crystal; system; theory; remark; harmonic wavenumber [cm-1]
hydroxylated α-cristobalite SiO2(101) (single silanols, 4.9 OH/nm²); band of the bend of OH bonded to Hf and Si (one mode per cell) at the reacting site before the step O-HfCl3* + glycol → O-HfCl2(OCH2CH2OH)* + HCl (earlier: HfCl4 binds at O-H and loses Cl as HCl), cell area 1.6 nm²; rev-vdW-DF2; such values missed their lab check in r2SCAN+rVV10; 1124